Computed values

- bare Ge(100), with buckled dimers (p(2×2)), N atom (in C8H24N4Ta; bonded to 2 C and Ta; N-C 1.45 to 1.46 Å, N-Ta 2.04 Å) of the adsorbed product of the step Ta(NMe2)5 → Ta(NMe2)4* + NMe2*, coverage 0.78 per nm²: r2SCAN on r2SCAN+rVV10 geometries (remark: the product may have lower forms) Bader charge of N (ground state) -1.23 e, Bader charge of N (with the core hole, counting its charge) -1.19 e, adsorbate's gain of Bader electrons with the core hole (which overstates the charge transfer) 0.40